Calculated properties

bare InAs(111)B-(2×2), reaction PH3(g) → PH2* + H* (dissociative adsorption) at two atoms of one trimer (bare As and bare As), 1.92 nm² cell
functional: r2SCAN+rVV10
P-As distance at the transition state (a bond that the reaction forms): 2.76 Å
H-As distance at the transition state (a bond that the reaction forms): 1.54 Å
P-H distance at the transition state (a bond that the reaction breaks): 2.36 Å
lower bound on the transition state's imaginary frequency: 514 cm-1